PdAg2Ga (Fmmm) / PET-OMat-S (machine-learned potential) / θD from elastic constants: 193.6 K